DFT results

Within DFT (r2SCAN), Co2Ta3SiC (Fd-3m) (remark: the magnetic order is undecided) is found to have a highest magnetic moment on any atom of 1.10 μ_B, a net magnetization of 0.26 T and a magnitude of the spin polarisation of the Fermi-level density of states of 14 %.
rubidium iron aluminum fluoride (RbFeAl2F9) (Cmmm) was studied in DFT (PBE), where its V/N equals 13.5 Å³/atom.